formula; symmetry; case; functional; remark; ¹⁰¹Ru isotropic hyperfine constant [MHz]; dipolar hyperfine coupling T of ruthenium-101 (A∥ = a_iso + 2T) [MHz]
monoclinic HfO2; P21/c; Ru on Hf's site, charge -1, spin 1/2, about C1 symmetry, nucleus: Ru with 6 O at 1.99 to 2.23 Å, part of the defect and with the most spin; r2SCAN on HSE06 geometries; "transition-metal guests' couplings missed their lab check; the orbital term is left out, and may be large"; 90.8; -23.0